Calculated properties

Substitutional Pt on the Si site in Mn5Si3-type Zr5Si3 (P6_3/mcm, hexagonal) (1 in 12) was studied in r2SCAN, where its density of states within about 0.4 eV of the Fermi energy equals 0.586 states/eV per atom. tetragonal intermetallic Mo2WPt12 (I4/m, tetragonal) was studied in BEEF-vdW, where its density of states within about 0.4 eV of the Fermi energy equals 0.878 states/eV per atom. Substitutional As on the Si site (site 3 of 5) in tetragonal W3Mo2Si10 (tungsten molybdenum silicide) (I4/mmm, tetragonal) (5% As) was studied in HSE06, where its density of states within about 0.4 eV of the Fermi energy equals 0.121 states/eV per atom. A neutral vacancy on the Ca sublattice (site 2 of 2) in hexagonal CaPtAs (calcium platinum arsenide) (P-6m2, hexagonal) (36-atom cell) was studied in r2SCAN (remark: doubtful), where its density of states within about 0.4 eV of the Fermi energy equals 0.455 states/eV per atom.